AlInSb<sub>2</sub> (space group P-4m2), elements: Al and In | DFT-HSE06 | energy of the cheapest swap of Al and In: -0.04 eV